1. KSnSeCl (Pmn21): HSE06 hybrid DFT calculated electronic band gap 1.36 eV
2. Cs2PdCl6 (cesium hexachloropalladate) (#164): HSE06 hybrid DFT calculated electronic band gap 2.59 eV